{"formula": "adsorbed ruthenium cluster of 6 atoms on single-layer MoTe2", "case": "energetically preferred flat adsorption geometry", "xc": "r²SCAN+rVV10", "remark": "the flat form isn't level", "shortest Ru-Ru bond length in the cluster [Å]": 2.24, "d_min(Te_surf) [Å]": 2.48, "Q_Bader of the cluster [e]": -0.37, "Hirshfeld net spin population N↑ − N↓ of the cluster [μB]": 4.2, "cluster–substrate binding energy excluding the relaxation of the detached cluster (positive = bound) [eV]": 7.23}
{"formula": "Ru_5 on OH-covered monoclinic HfO2(-111) (terminal OH: 2.3 nm⁻², bridging OH: 2.3 nm⁻²)", "case": "most stable three-dimensional or standing geometry", "xc": "r²SCAN+rVV10", "shortest Ru-Ru bond length in the cluster [Å]": 2.26, "d_min(O_surf) [Å]": 2.07, "Q_Bader of the cluster [e]": 0.28, "Hirshfeld net spin population N↑ − N↓ of the cluster [μB]": 3.9, "cluster–substrate binding energy excluding the relaxation of the detached cluster (positive = bound) [eV]": 5.88}